orthorhombic Fe1 Si1 W1 (Pnma)
functional: r2SCAN meta-GGA
T$_{CW}$: 107 K

rhombohedral Bi1 Ni2 O6 Sn1 (R3)
functional: r2SCAN meta-GGA
T$_{CW}$: -157 K

tetragonal Fe1 Pd1 Si2 Y1 (I$\bar{4}$m2)
functional: r2SCAN meta-GGA
T$_{CW}$: -87 K

Ti5InGa2 (I4/mcm)
functional: r2SCAN meta-GGA
remark: With all its spins parallel, the crystal lies 5.2 meV per spin above this order in r2SCAN, which is far more than in the model. So its spins don't follow the model, and none of these values can be relied on
T$_{CW}$: 438 K

trigonal Cl7 I1 V3 (P3m1)
functional: r2SCAN meta-GGA
T$_{CW}$: 77 K

tetragonal Mg3 Sc2 Zr1 (P4/mmm)
functional: r2SCAN meta-GGA
T$_{CW}$: -0.095 K

V3Ru3Si2 (R3m)
functional: r2SCAN meta-GGA
T$_{CW}$: 234 K
quadratic spin-wave dispersion coefficient: 864 meV Å²
micromagnetic exchange constant: 3.5 pJ/m

tetragonal Eu2 F2 Te1 (I4/mmm)
functional: r²SCAN+U
T$_{CW}$: 2.0 K